Compound; Symmetry; Case; Functional; Remark; Result
tetragonal Fe4Al3; I4/mmm; -; LDA; -; "N(E) within ~0.2 eV of E_F 0.536 states/eV per atom; spin polarization around the Fermi energy -10.37 %; maximum local spin moment 2.382 μB"
trigonal MgYAlGe2; P3m1; -; PBEsol; -; N(E) within ~0.2 eV of E_F 0.175 states/eV per atom
Ni3C; R-3c; +2% uniaxial strain along [11-20], other dimensions held; PBEsol; -; "N(E) within ~0.2 eV of E_F 0.658 states/eV per atom; strain-induced change in total energy 3.548 meV atom⁻¹; σ (uniaxial, tension positive) 5.860 GPa"
In3Al2Sb3As2; R3m; at 1.5 GPa; AM05; -; N(E) within ~0.2 eV of E_F 0.034 states/eV per atom
monoclinic ordered Ta0.5Nb0.5W; P2/m; -; r2SCAN; -; "N(E) within ~0.2 eV of E_F 0.736 states/eV per atom; avg. Fermi velocity v_F 5.544 10⁵ m/s; Drude ħω_p (rms average over x, y and z) 7.484 eV; mean ρ_0 × λ over crystal directions 6.961 10⁻¹⁶ Ω m²"
trigonal Ga3AsSb2; P3m1; on the lattice of Al3AsSb2; HSE06; -; N(E) within ~0.2 eV of E_F 0.013 states/eV per atom
Cd2PtAg; P4/mmm; on the lattice of Mg2PtAg; r2SCAN; -; "N(E) within ~0.2 eV of E_F 0.346 states/eV per atom; Drude ħω_p (rms average over x, y and z) 7.674 eV; in-plane Drude plasma frequency 7.359 eV; c-axis Drude plasma frequency 8.268 eV; mean ρ_0 × λ over crystal directions 9.721 10⁻¹⁶ Ω m²; in-plane ρλ product 9.851 10⁻¹⁶ Ω m²"
hexagonal Sc3Pd2Al3Si; P-62m; -; LDA; -; N(E) within ~0.2 eV of E_F 0.434 states/eV per atom
tetragonal TaMo2Pt; P42/mmc; -; SCAN+rVV10; -; N(E) within ~0.2 eV of E_F 1.027 states/eV per atom
tetragonal RuO2; P42/mnm; +1.5% biaxial strain in the (110) plane; rSCAN; -; N(E) within ~0.2 eV of E_F 0.532 states/eV per atom
orthorhombic Mg3Rh2Au; Cmmm; on the lattice of Mg3Rh2Ni; LDA; -; N(E) within ~0.2 eV of E_F 0.207 states/eV per atom
NaCl-type CrC; -; +1.6% biaxial strain in the (110) plane, other dimensions held; r2SCAN; -; "N(E) within ~0.2 eV of E_F 0.441 states/eV per atom; avg. Fermi velocity v_F 2.645 10⁵ m/s; spin polarization around the Fermi energy 74.16 %; maximum local spin moment 2.087 μB; strain-induced change in total energy 7.757 meV atom⁻¹; mean in-plane stress σ_∥ (positive = tensile) 8.771 GPa"
quaternary Heusler CrFeCoGa; F-43m; -; OFR2; doubtful: the cells may be in different spin or electronic states, so their differences needn't come from the stated change; "N(E) within ~0.2 eV of E_F 0.927 states/eV per atom; avg. Fermi velocity v_F 2.240 10⁵ m/s; spin polarization around the Fermi energy -35.34 %; maximum local spin moment 2.881 μB"
hexagonal AuGaSSe; P63mc; -; r2SCAN+D3(BJ); -; N(E) within ~0.2 eV of E_F 0.659 states/eV per atom
tetragonal AuCuAsO4; I-4; -; HSE06; -; N(E) within ~0.2 eV of E_F 0.377 states/eV per atom
tetragonal ordered SrMgSi0.5Ge0.5; P4mm; -2.25% uniaxial strain along [110]; TM; -; "N(E) within ~0.2 eV of E_F 0.110 states/eV per atom; strain-induced change in total energy 3.118 meV atom⁻¹; σ (uniaxial, tension positive) -2.044 GPa"
orthorhombic PtAgCu2; Cmmm; -; HISS; -; "N(E) within ~0.2 eV of E_F 0.195 states/eV per atom; avg. Fermi velocity v_F 11.19 10⁵ m/s"
tetragonal TiNbCu2Si4; P4mm; -; PBEsol; -; "N(E) within ~0.2 eV of E_F 0.229 states/eV per atom; Hill-averaged shear modulus G_H 113.0 GPa; VRH Young's modulus 275.1 GPa; stiffness matrix element C11 289.2 GPa; stiffness matrix element C12 123.1 GPa; stiffness matrix element C13 98.37 GPa"
Sr2CaAl; P4mm; -; vdW-DF; -; "N(E) within ~0.2 eV of E_F 1.023 states/eV per atom; Hill-averaged shear modulus G_H 9.63 GPa; VRH Young's modulus 25.27 GPa; stiffness matrix element C11 38.06 GPa; stiffness matrix element C12 10.53 GPa; stiffness matrix element C13 20.33 GPa"
cubic HfWGa4; F-43m; -; r2SCAN; -; N(E) within ~0.2 eV of E_F 0.637 states/eV per atom
TiMoSi2C4; P3m1; at 16 GPa; PBEsol; -; N(E) within ~0.2 eV of E_F 0.266 states/eV per atom
trigonal ZrVS3Se; P3m1; on the lattice of ZrSnS3Se; rev-vdW-DF2; -; "N(E) within ~0.2 eV of E_F 0.610 states/eV per atom; spin polarization around the Fermi energy 88.53 %; maximum local spin moment 1.274 μB"
tetragonal Sr2NaLaIr; P4/mmm; -; PBEsol; -; "N(E) within ~0.2 eV of E_F 0.603 states/eV per atom; Hill-averaged shear modulus G_H 16.22 GPa; VRH Young's modulus 41.50 GPa; stiffness matrix element C11 52.81 GPa; stiffness matrix element C12 10.02 GPa; stiffness matrix element C13 17.96 GPa"
W2AuPd3; Pmm2; -; HSE03; -; N(E) within ~0.2 eV of E_F 0.439 states/eV per atom
rhombohedral ordered Ga0.5In0.5As; R-3m; -; PBEsol; -; "N(E) within ~0.2 eV of E_F 0.537 states/eV per atom; avg. Fermi velocity v_F 7.989 10⁵ m/s; Drude ħω_p (rms average over x, y and z) 7.705 eV; in-plane Drude plasma frequency 7.696 eV; c-axis Drude plasma frequency 7.722 eV; mean ρ_0 × λ over crystal directions 7.931 10⁻¹⁶ Ω m²"
orthorhombic YScPdAg; Amm2; -; r2SCAN+SOC; -; "N(E) within ~0.2 eV of E_F 0.642 states/eV per atom; avg. Fermi velocity v_F 3.963 10⁵ m/s"
rhombohedral LaPd2In; R-3m; -; LDA; -; "N(E) within ~0.2 eV of E_F 0.519 states/eV per atom; avg. Fermi velocity v_F 5.633 10⁵ m/s"
Ga3SbNAs3; Amm2; -; r2SCAN; -; N(E) within ~0.2 eV of E_F 0.327 states/eV per atom
orthorhombic MgPd5; Cmmm; -1.2% biaxial strain in the (001) plane; AM05; -; "N(E) within ~0.2 eV of E_F 1.000 states/eV per atom; strain-induced change in total energy 1.948 meV atom⁻¹; mean in-plane stress σ_∥ (positive = tensile) -2.073 GPa"
hexagonal ZrV2B6; P6/mmm; on the lattice of NbV2B6; WC; -; N(E) within ~0.2 eV of E_F 0.350 states/eV per atom
orthorhombic V3Au5; Amm2; -; MS-B86bl; -; "N(E) within ~0.2 eV of E_F 0.727 states/eV per atom; spin polarization around the Fermi energy 24.42 %; maximum local spin moment 2.037 μB"
tetragonal ZrAgGa2; P4/mmm; at 4.5 GPa; rev-vdW-DF2; -; "N(E) within ~0.2 eV of E_F 0.353 states/eV per atom; avg. Fermi velocity v_F 6.307 10⁵ m/s"